Simulation summary

HSE06 on r2SCAN geometries gives an H atom (of a hydroxyl; nearest O at 0.995 and 1.72 Å; its O has Zn at 1.99 Å (which has 4 O), Zn at 2.04 Å (3 O), In at 2.40 Å (6 O)) at interstitial H (charge -1; as a hydroxyl; nearest metals Zn at 2.4 Å, Zn at 2.4 Å, Zn at 2.5 Å, In at 2.8 Å and In at 2.9 Å) in amorphous In-Ga-Zn-O (In:Ga:Zn = 3:1:2) (remark: such values missed their lab check, which had only other elements; a learned potential made the glass; metals trap two of the electrons, and in HSE06 such forms are almost never as stable as charge +1) a quadrupole coupling C_Q of ²H of 0.207 MHz and a field-gradient asymmetry η of 0.00.
HSE06 on r2SCAN geometries predicts that an H atom (of a hydroxyl; nearest O at 1.003 and 1.64 Å; its O has In at 2.16 Å (which has 6 O), In at 2.17 Å (6 O), In at 2.38 Å (5 O)) at interstitial H (charge +1; as a hydroxyl; nearest metals Zn at 2.4 Å, In at 2.7 Å, In at 2.9 Å, In at 2.9 Å and In at 2.9 Å) in amorphous In-Ga-Zn-O (In:Ga:Zn = 5:1:3) (remark: such values missed their lab check, which had only other elements; a learned potential made the glass; includes a lasting rearrangement of the glass) has a quadrupole coupling C_Q of ²H of 0.185 MHz and a field-gradient asymmetry η of 0.02.